Simulation summary

hybrid DFT (HSE06) run on Co6AgAl2 intermetallic in Fmmm, orthorhombic (remark: doubtful: it relaxed to a cell whose proportions differ from the given one's by over 8%) finished: formation energy = -0.19 eV/atom
MACE-MPA-0 (machine-learned potential) run on Mn2Sn intermetallic in P-62m, hexagonal finished: formation energy = 0.18 eV/atom
hybrid DFT (HSE06) run on Hf3GeN2 in P63/mmc, hexagonal (remark: doubtful: it includes the strain energy of another functional's geometry) finished: formation energy = -1.43 eV/atom
DFT (r2SCAN) run on BaPtGe3 in I4mm finished: formation energy = -0.68 eV/atom
DFT-PBEsol run on CoGeF4 in Pmn21, orthorhombic finished: formation energy = -1.74 eV/atom
MACE-MPA-0 (machine-learned potential) run on ZrTa3C4 (zirconium tantalum carbide) in C2/m, monoclinic finished: formation energy = -0.74 eV/atom
MACE-MPA-0 (machine-learned potential) run on AuZnAs (gold zinc arsenide) in P-43m, cubic finished: formation energy = 0.00 eV/atom
DFT (LDA) run on CuGaOSe in P3m1 (remark: doubtful: it includes the strain energy of another functional's geometry) finished: formation energy = -0.63 eV/atom
BEEF-vdW run on ZrTiS6 in P-1 (remark: doubtful: it includes the strain energy of another functional's geometry) finished: formation energy = -1.15 eV/atom
PBEsol+D3(BJ) run on GaAl3P2As2 in C2, monoclinic (remark: doubtful: it includes the strain energy of another functional's geometry) finished: formation energy = -0.39 eV/atom
DFT (r2SCAN) run on Sn3CdO4 (tin cadmium oxide) in R-3m, rhombohedral finished: formation energy = -0.88 eV/atom
DFT (LDA) run on Sr2PdLiAs2 in P-6m2 (remark: doubtful: it includes the strain energy of another functional's geometry) finished: formation energy = -1.00 eV/atom
hybrid DFT (HSE06) run on FeAu4Cu3 intermetallic in Pmmm, orthorhombic (remark: doubtful: it relaxed to a cell whose proportions differ from the given one's by over 8%) finished: formation energy = -0.06 eV/atom
DFT (r2SCAN) run on Si5Te6 in C2/m, monoclinic finished: formation energy = 0.20 eV/atom
DFT (r2SCAN) run on Hf2TiCrN4 (hafnium titanium chromium nitride) in Imma, orthorhombic, Imma order with 46% unlike pairs finished: formation energy = -1.64 eV/atom
MACE-MPA-0 (machine-learned potential) run on YZrFeGe2 in C2/m finished: formation energy = -0.65 eV/atom
MS1 run on Co2FePtNi2 intermetallic in P4mm, tetragonal (remark: doubtful: it includes the strain energy of another functional's geometry) finished: formation energy = -0.12 eV/atom
DFT (LDA) run on Ni5Al6 intermetallic in Immm, orthorhombic (remark: doubtful: it includes the strain energy of another functional's geometry) finished: formation energy = -0.64 eV/atom
MACE-MPA-0 (machine-learned potential) run on NaLuO2 in I41/amd finished: formation energy = -3.01 eV/atom
DFT (r2SCAN) run on CdHg2Te3 (cadmium mercury telluride) in F222, orthorhombic finished: formation energy = -0.07 eV/atom
vdW-DF-cx run on Heusler Mn2VAl in Fm-3m, cubic (remark: doubtful: it includes the strain energy of another functional's geometry) finished: formation energy = -0.33 eV/atom
DFT (r2SCAN) run on MgZn7Se8 (magnesium zinc selenide) in I-42m, tetragonal finished: formation energy = -0.92 eV/atom
DFT-PBEsol run on Sn3SeTe2 in Immm, orthorhombic finished: formation energy = -0.33 eV/atom
MS1 run on TaTiSe4 (tantalum titanium selenide) in P2/m, monoclinic (remark: doubtful: it includes the strain energy of another functional's geometry) finished: formation energy = -0.94 eV/atom